First-principles data

Crystal	Space group	System	observed	Theory	Remark	Calculated band-gap energy [eV]
Sr4PdAu3	Pmm2	-	-	DFT-HSE06	-	0.0
SrAsP2	P-1	fixed BaAsP2 cell	-	DFT-r2SCAN	-	0.8
ZrSnTe10	Amm2	-	-	MS-B86bl	-	0.0
B3 BeTe	-	+4.5% shear deformation between [110] and [001]	unstrained BeTe (zinc blende, F-43m): band gap 2.8 eV (300 K, indirect, optical reflection)	PBEsol+D3(BJ)	-	2.7
Cu2ZnSnSTe3	Cm	-	-	DFT-HSE06	doubtful	0.5
Ag5Cu3	I4mm	-	-	DFT-r2SCAN	-	0.0
Ca3MgGe4O12	Pm	-	-	DFT-PBEsol	-	2.5
MnPd2	Cmcm	fixed MnFe2 cell	-	DFT-HSE06	-	0.0
MgY2Ag	Amm2	-	-	DFT-HSE06	-	0.0
HfGe2	I4/mmm	-	HfGe2 (Cmcm): band gap 0 eV (a metal, no gap)	DFT-HSE06	-	0.0
Ca4As2ClI	R3m	ordered R3m structure with 10% unlike-atom pairs	-	DFT (LDA)	-	0.0
Sc5SiSe4S	C2/m	under biaxial strain of -2% in the (001) plane	-	DFT-PBEsol	-	0.0
alpha-Ga2O3	R-3c	-	band gap 5.1 eV (α, corundum)	DFT-HSE06	-	4.6
K4CuP2	R-3m	-	-	DFT-HSE06	-	0.0
BaCaAsBr	R-3m	-	-	DFT-HSE06	-	2.8
La4CuO7	C2/m	-0.8% uniaxial strain along [100]	-	DFT-PBEsol	-	0.0
C5H4N2O3S2	P-1	-	-	DFT (LDA)	-	2.2
orthorhombic MnAl6	-	uniaxial [001] strain of -2.25%	unstrained MnAl6 (Cmcm): band gap 0 eV (metallic, no gap)	r2SCAN+rVV10	-	0.0
stannite-type CuMn2InSe4	I-42m	uniaxial [110] strain of +0.5%	-	vdW-DF-C09	-	0.9
Sr3Al2O6	I4/mmm	-2.4% biaxial strain in the (100) plane	unstrained Sr3Al2O6 (Pa-3): band gap 6.3 eV	DFT-HSE06	-	3.8
Ca3ZnO	Pm-3m	under biaxial strain of -2% in the (110) plane	-	DFT-PBEsol	-	0.0
Ge2N2O	Cmc2_1	+1.12% shear deformation between [100] and [010]	-	DFT-r2SCAN	-	3.3
Pb2GeHgTe4	Cmmm	-	-	vdW-DF-C09	-	0.0
La2Au3Al4Ge	P-4m2	uniaxial [100] strain of -1%	-	DFT-HSE06	-	0.0